DFT results

At the r2SCAN meta-GGA level, the (11-20) surface of Ta2TiSiC4 [P3m1] (8.2 Å film) shows a WF of 3.92 eV.

According to r2SCAN meta-GGA, Al substituting for Cu in CuMoO4-III [P-1] (1 in 4) (remark: not the ground state) has a lattice constant a of 4.624 Å, a lattice constant b of 4.872 Å, a c-axis length of 5.737 Å, an average distance from the dopant site to its 4 nearest neighbors of 1.897 Å and a volume change per atom of -3.707 %.

At the vdW-DF3-opt1 level, a neutral carbon-site vacancy (site 1 of 4) in Ta$_2$TiC$_3$ [Pmmm, #47] (48-atom host supercell, chemical potentials taken from the elemental phases) (remark: doubtful: it includes the strain energy of another functional's geometry) shows a formation energy E$_f$ of 0.90 eV.

At the HISS+SOC level, a neutral tellurium-site vacancy in a sheet of SnTeS$_4$ (36-atom supercell) shows a theoretical largest gap near E$_F$ of 0.967 eV and a theoretical energy gap between occupied and unoccupied states of 0.324 eV.

According to r2SCAN meta-GGA, nickel replacing iron in WFeCo$_2$ [P4/mmm, #123] (sublattice concentration 1/8) has a mean density of states in a window of roughly ±0.4 eV centred on E$_F$ of 0.760 states/eV per atom.

At the DFT (PBEsol) level, Y$_6$RuSb$_2$(10$\bar{1}$0) [P$\bar{6}$2m, #189] (t$_{film}$ = 14.1 Å) shows a WF of 3.09 eV.

According to r2SCAN+rVV10, Cu substituting for Pd in PdTeI [P42/mmc] (1 in 8) has a mean density of states in a window of roughly ±0.4 eV centred on E$_F$ of 0.440 states/eV per atom.

According to r2SCAN+rVV10, AgPS(100) [Pnma, #62] (t$_{film}$ = 17.7 Å) has a valence band maximum below the vacuum level of 4.68 eV.